## Mn_2 cluster adsorbed on a freestanding MoS$_2$ monolayer with a top-side S vacancy concentration of 1/16, most stable flat-lying geometry
r²SCAN+rVV10 results
remark: the flat form isn't level
minimum Mn–Mn distance within the cluster: 2.62 Å
minimum distance to surface S atoms: 2.53 Å
overall charge state of the cluster from Bader charge analysis: 1.05 e
net spin magnetisation of the cluster by Hirshfeld partitioning: 0.7 μB
binding energy of the cluster to the surface, relative to the free cluster in the same frozen geometry (positive if bound): 4.66 eV

## HfO$_2$ (polar orthorhombic Pca2₁) doped with Y on 6.25% of the cation sublattice and charge-balanced by vacancies on 1.56% of O sites, Hf$_{30}$Y$_2$O$_{63}$ SQS (one configuration), (111) film strained biaxially by +1%, collective polarization reversal with role reversal of polar and spacer layers
r²SCAN+rVV10 results
remark: not checked against measurements
energy of the polarization-reversed state with respect to the starting state, for a fixed dopant arrangement: 14.0 meV per formula unit
P$_s$ along c (ΔP/2): 46.1 μC/cm²
out-of-plane component of the spontaneous polarization (P$_s$): 26.5 μC/cm²

## atomic H on Ni$_2$Si(100) (δ phase, axes b < a < c, Ni-terminated) precovered with 9.6 SiCl per square nanometre, A = 1.05 nm²
RPBE//rev-vdW-DF2 results
remark: the same calculation in rev-vdW-DF2 missed its lab check on clean surfaces; an adsorbed state may be short-lived
E$_{form}$ (ref. H$_2$(g)): 0.48 eV
ΔΔE_ads vs. clean surface (positive = weaker binding): 0.66 eV

## (101)-oriented α-cristobalite SiO$_2$ with a single-silanol surface concentration of 4.9 × 10¹⁴ cm⁻², surface O atom (bonded to H and Si, and to In of the adsorbate; donating an H bond to O; 0.1 Å below the adsorbate-free surface's top heavy atom) beside the adsorbed product of the step O-InMe2* + NH3 → O-InMe(NH2)* + CH4 (earlier: InMe3 binds at O-H and loses Me as CH4), areal coverage of 0.61 per square nanometer
HSE06 ΔSCF on r²SCAN+rVV10 geometries results
remark: its lab check passed, but had no case like this; the product may have lower forms
O 1s core-level binding energy (CLBE, from the surface's pre-adsorption vacuum level, aligned to one measured peak): 539.30 eV
binding energy offset of the oxygen 1s photoemission peak from the substrate's own peak: 1.35 eV

## m-HfO$_2$, Tc on the Hf site, charge -1, spin 1, about C1 symmetry, nucleus: O with 3 Hf at 2.12 to 2.23 Å and 1 Tc at 2.23 Å, 2.23 Å from the atom with the most spin
DD-PBE0 on HSE06 geometries results
¹⁷O isotropic hyperfine coupling constant: -6.57 MHz
axial component of the ¹⁷O hyperfine tensor, (A∥ − A$_{iso}$)/2: -1.92 MHz
electric quadrupole interaction constant eQV_zz/h of O-17: -1.36 MHz
Voronoi spin population of the atom: 0.028 electrons

## BN [F$\bar{4}$3m], B antisite on the N site, q = +1, S = 1/2, approximate Cs symmetry
DFT-HSE06 results
remark: the ground state is unsure
spin population summed over all B atoms: 0.73 electrons
spin population summed over all N atoms: 0.27 electrons

## alpha-Al$_2$O$_3$ [R$\bar{3}$c], Hf-N pair (Hf$_{Al}$–N$_{O}$), charge +1, spin 1/2, about C1 symmetry, nucleus: Al with 5 O at 1.86 to 2.00 Å and 1 N at 1.91 Å, 1.91 Å from the atom with the most spin
r²SCAN on HSE06 geometries results
²⁷Al nuclear quadrupole coupling constant (NQCC): -5.08 MHz
Voronoi spin population of the atom: -0.001 electrons

## AuAl$_2$ [Fm$\bar{3}$m], Sc diffusion by exchange with a vacancy, substituting for Al, as a complex with a vacant Al site
PBEsol on r²SCAN geometries results
remark: not checked against measurements; activation energies built on it missed their lab check
activation energy for migration in three dimensions: 0.96 eV
highest saddle-point energy for solute jumps, relative to the most stable solute–vacancy pair: 0.42 eV

## amorphous oxide with a metal composition of In:Ga:Zn = 2:3:1, In atom (bonded to 6 O at 2.14 to 2.45 Å), undefected host, quenched structure no. 8
LAK on r²SCAN geometries results
remark: such values missed their lab check, which had only other elements; a learned potential made the glass
¹¹⁵In quadrupolar coupling constant C_Q: 206 MHz

## V [Im$\bar{3}$m], B interstitial defect, lowest-energy site, B coordinated by 6 V
DFT-r2SCAN results
remark: run without spin, though r2SCAN would give the crystal moments
shortest B-V interatomic distance: 2.00 Å
separation of the boron atom from the closest ideal B-neighboring vanadium lattice site: 1.49 Å

## dissociation of adsorbed H$_2$O$_2$ into 2 adsorbed OH on Mo(110) at an O precoverage of 10.7 nm⁻², A = 1.12 nm²
optB88-vdW//rev-vdW-DF2 results
remark: the same calculation in rev-vdW-DF2 missed its lab check on clean surfaces' barriers; the layer has a lower arrangement that the search missed; no saddle, as the path falls straight to the products; the top lies below the separated reactants or products
maximum energy along the proposed path relative to the separately adsorbed products: 5.09 eV

## TiN(111), with a full layer of NH in the places of the next N, C atom (in C5H5Mg; bonded to H, 2 C and Mg; one of 5 alike) of the adsorbed product of the step N-H* + MgCp2 → N-Mg(C5H5)* + CpH, coverage 1.08 per nm²
r²SCAN+rVV10 results
remark: an idealized termination; the product may have lower forms
interatomic distance between bonded C and H atoms: 1.08 Å
d_C-C: 1.42 Å
interatomic distance between bonded C and Mg atoms: 2.41 Å
height relative to the topmost heavy atom of the surface before adsorption: 3.3 Å

## F ingress at the Si-terminated (10$\bar{1}$2) face of TaSi$_2$, F coverage 4.9 nm⁻² (5 per cell), least strongly bound atom, lowest-energy adsorption site → lowest-energy subsurface site (depth ≤ 2.15 Å), others stay on the surface
rev-vdW-DF2 results
remark: not checked against measurements
overall barrier height excluding zero-point energy: 3.66 eV
zero-point energy (ZPE) contribution to the activation barrier: 0 eV
pre-exponential factor k$_0$ of the rate coefficient at 300 °C: 8.7e+11 s⁻¹

## NbN [Fm-3m], under a constant hydrostatic pressure of 4 GPa, in tension along [100], other stresses relaxed, stress and strain counted from the hydrostatic state
RPBE results
remark: in r2SCAN the structure is unstable, or nearly so, even before it's strained
true stress at 1% tensile strain: 5.80 GPa
true stress at 2.5% tensile strain: 12.7 GPa
true stress at 5% tensile strain: 20.8 GPa
true stress at 7.5% tensile strain: 25.1 GPa
true stress at 10% tensile strain: 27.6 GPa
true stress at 12.5% tensile strain: 28.2 GPa

## (001)-oriented polar orthorhombic Hf$_{0.5}$Zr$_{0.5}$O$_2$ (space group Pca2_1) between short-circuited (110)-oriented molybdenum electrodes, thickness: 8 cation planes, alloy: ordered, electrodes: bcc Mo strained to the film, model: abrupt, single-domain, P reference: cubic fluorite, top interface: 100% Y on the outermost cation sites and 1/2 O removed per site, P direction: bottom to top
RPBE on r²SCAN+rVV10 geometries results
remark: not checked against measurements
Φ$_n$(top interface) − Φ$_n$(stoichiometric top interface): -0.56 eV

## HfZrO$_4$ [Pc], Ga-La pair (Ga$_{Hf}$–La$_{Hf}$), ferroelectric orthorhombic phase with alternating (001) planes of Hf and Zr, q = -2
DFT-r2SCAN results
remark: such values missed their lab check
initial-state shift in O 1s core-electron binding energy (ΔCEBE) from its perfect-crystal value, for a single atom 1.2 Å from the defect center: -0.41 eV
initial-state shift in O 1s core-electron binding energy (ΔCEBE) from its perfect-crystal value, for a single atom 1.8 Å from the defect center: -0.07 eV
initial-state shift in O 1s core-electron binding energy (ΔCEBE) from its perfect-crystal value, for a single atom 2.3 Å from the defect center: -0.19 eV
initial-state contribution to the O 1s XPS binding-energy shift from the pristine crystal, averaged over 2 atoms 2.8 Å from the defect centre: -0.43 eV
initial-state shift in O 1s core-electron binding energy (ΔCEBE) from its perfect-crystal value, for a single atom 2.9 Å from the defect center: -0.33 eV
initial-state shift in O 1s core-electron binding energy (ΔCEBE) from its perfect-crystal value, for a single atom 3.0 Å from the defect center: -0.45 eV

## homogeneous gas reaction in which Al(C$_2$H$_5$)$_3$ and SiCl(CH$_3$)$_3$ swap ligands to yield Al(C$_2$H$_5$)$_2$Cl and Si(CH$_2$CH$_3$)(CH$_3$)$_3$
ωB97X-D3(BJ) results
entropy change of the reaction at 298 K and 1 bar: 5.6 J/(mol K)
ΔZPVE from reactants to products: 3.9 kJ/mol

## reaction MoI$_4$* → MoI$_3$* + I* on Si-terminated Mo$_3$Si(110) precovered with 7.4 CH$_3$ per nm², A = 1.35 nm²
RPBE//rev-vdW-DF2 results
remark: the layer has a lower arrangement that the search missed; the layer rearranges into a higher form than its reference, and a lower one may exist; only an estimate, as no saddle converged; the reactant is unbound in this method, so this means little
barrier height from the adsorbed reactant to the transition state: 1.74 eV

## adsorbate-free Rh(111), band of the rock of CH3 bonded to N (the 2nd highest in wavenumber of 3 such; one mode per cell) at the reacting site after the step SiMe3(NMe2) → SiMe3* + NMe2*, simulation cell of 1.0 nm²
r²SCAN+rVV10 results
remark: not checked against measurements; the product may have lower forms
IR intensity per cell with the field normal to the surface: 0.0 km/mol

## WS$_2$ monolayer, one impact of a neutral 25 eV Ar atom, at normal incidence, aiming point 0.1 Å from the highest-lying W atom, impact line 1.77 Å from a top S and 1.80 Å from another top S, slab temperature 0 K, depths taken below the host's highest atom, negative above it
r²SCAN molecular dynamics results
remark: one trajectory, not a mean
distance between the projectile and the closest atom at time 1.2 fs: 3.72 Å
distance between the projectile and the closest atom at time 7.1 fs: 3.16 Å
distance between the projectile and the closest atom at time 13.1 fs: 2.65 Å
distance between the projectile and the closest atom at time 19.4 fs: 2.24 Å
distance between the projectile and the closest atom at time 27.1 fs: 2.04 Å
distance between the projectile and the closest atom at time 38.6 fs: 1.85 Å

## a Ge vacancy near the interface of SiO2 on Si0.75Ge0.25(110) strained to Si, 4.6 Å into the Si0.75Ge0.25 from interface 2, at a site bonded to 4 Si
DFT-r2SCAN results
remark: one site in one model; a nearby site is lower; a lower state of another sort isn't counted; includes a wider rearrangement of the stack; the carrier is trapped on other atoms nearby; its rebonding leaves an atom further out short of a bond; the same calculation in HSE06 missed its lab check
effective correlation energy U (negative for negative-U behavior), charge state -1: -2.92 eV

## amorphous-phase TeO$_2$, reaction Te-O + NH3 → Te-NH2 + H-O of one molecule with one Te-O bond, at the TS of a reactive Te–O bond of 2.12 Å, one chosen for a low product, attacked Te bound to 4 O, leaving O bound to 2 Te, angle 141° to the bond
r²SCAN+rVV10 results
remark: a learned potential made the glass; the highest of 2 saddles
separation between the Te under attack and the departing O: 2.68 Å
Te···N separation of the attacked centre and the guest molecule's N: 2.49 Å
distance between the attacking molecule's nitrogen and the transferring hydrogen: 1.01 Å
O···H distance (leaving atom to transferred atom): 2.13 Å

## the aqueous cleavage of the Si-C bond of Si(OH)2F-CH3 (a cluster model of a low-k organosilicate) by OH⁻ with N(CH3)4⁺, 3 further explicit waters, etchant at 1 mol/L, its parts already together, associative path
ωB97M-V/SMD//B3LYP-D4 results
remark: this method missed its lab check
electronic energy change on forming the reactant complex from the isolated reactants: -88.7 kJ/mol
ΔE$_{elec}$ of TS1 (Si-O formation) vs. separated reactants: -40.8 kJ/mol
electronic energy of the intermediate adduct with respect to the isolated reactants: -76.6 kJ/mol
relative electronic energy of transition state 2 (Si-C scission and H transfer, separated reactants as zero): 50.6 kJ/mol
E$_{el}$(product complex) − E$_{el}$(separated reactants): -168.0 kJ/mol

## amorphous oxide with a metal composition of In:Ga:Zn = 2:1:3, O atom (bonded to 1 In and 3 Zn; 1.75 Å from the defect) at an O vacancy (charge +2; the missing O was bonded to 2 In and 2 Zn; nearest metals Zn at 1.8 Å, In at 2.6 Å, Zn at 2.6 Å, In at 2.7 Å and In at 3.4 Å)
DFT-r2SCAN results
remark: not checked against measurements; a learned potential made the glass; includes a lasting rearrangement of the glass; without the cell's charged background, about 0.2 eV higher per unit of positive charge; with the core hole its sign may differ
O 1s binding energy shift in the initial-state approximation, relative to the O mean in the pristine film: 0.31 eV
O 1s BE shift (initial state only, same atom, defective minus pristine): -0.19 eV

## the reaction CHNH* → CH* + NH* on Al/Ru-terminated RuAl(110)
RPBE//rev-vdW-DF2 results
barrier height from the adsorbed reactant to the transition state: 0.88 eV

## aqueous [Hg(C2H8N2)2]²⁺, roughly tetrahedral, singlet, ligand bound by 4 amine N; ligand, in any protonation state: ethylenediamine
ωB97M-V/SMD//B3LYP-D4 with 12 explicit outer waters results
combined IAO charge of all outer-sphere H2O molecules: 0.23 e

## V_Ga near the Al$_2$SiO$_5$/(0001)-oriented GaN interface, interface 2: N-polar GaN(000$\bar{1}$) against Al$_2$SiO$_5$, site 1.5 Å into GaN with 4 N neighbours
DFT-HSE06 results
remark: one site in one model; this method missed its lab check
Fermi-contact term A$_{iso}$ for N-14, atom of highest spin density, q = -2: 34.7 MHz

## a-InGaZnO$_4$ terminated by OH at an areal density of 6.9 nm⁻², band of the O-H stretch of OH bonded to Ga and Mo (one mode per cell) at the reacting site after the step O-H* + MoO2Cl2 → O-MoO2Cl* + HCl, simulation cell of 1.2 nm²
rev-vdW-DF2 results
remark: such values missed their lab check in r2SCAN+rVV10; one small patch, and a learned potential made the glass; the product may have lower forms
harmonic vibrational frequency: 3657 cm⁻¹

## Sb migration along the Ti-terminated Rh(111)/TiN(111) coincidence interface, 16:13 heterointerface supercell, azimuthal angle 13.9°, misfit strain of -0.4% and -0.4% accommodated in TiN
RPBE results
remark: the same calculation in r2SCAN missed its lab check; an idealized interface
energy of substitutional Sb relative to the lowest-energy Sb configuration there: 0.00 eV
excess energy of the Sb_Rh–V_Rh defect complex over the most favorable Sb state there: 1.07 eV

## bare Ru(0001), band of the rock of CH3 bonded to two Ru (the higher in wavenumber of 2 such; one mode per cell) at the reacting site after the step AlMe3 → AlMe2* + Me*, 1.0 nm² cell
r²SCAN+rVV10 results
remark: such values missed their lab check in r2SCAN+rVV10; the product may have lower forms
harmonic vibrational frequency: 792 cm⁻¹
harmonic vibrational frequency upon H-to-D isotopic substitution: 583 cm⁻¹

## amorphous HfO2 on amorphous InGa3Zn2O8, O atom (bonded to 3 Hf at 2.00 to 2.14 Å; 2.7 Å from the defect's centre; 5.0 Å into the amorphous HfO2 from the interface) at interstitial H (charge +1; 5.7 Å into the amorphous HfO2 from the interface) in a stack
PBEsol ΔSCF on HSE06 geometries results
remark: atoms' shifts narrowly missed their lab check; one small model of the interface; includes a wider rearrangement of the stack
change in the same atom's O 1s binding energy on introducing the defect: 0.37 eV
initial-state contribution to the O 1s core-level shift relative to the same atom without the defect: 0.31 eV
O 1s chemical shift due to final-state effects, relative to the same atom in the defect-free system: 0.06 eV

## 2-atom Sn cluster on clean beta-phase Si$_3$N$_4$(0001), most stable flat-lying geometry
r²SCAN+rVV10 results
remark: the surface is metastable, as it has a lower form
minimum Sn–Sn distance within the cluster: 3.10 Å
minimum distance to surface N atoms: 2.13 Å
overall charge state of the cluster from Bader charge analysis: 1.28 e
net spin magnetisation of the cluster by Hirshfeld partitioning: 0.0 μB
binding energy of the cluster to the surface, relative to the free cluster in the same frozen geometry (positive if bound): 6.30 eV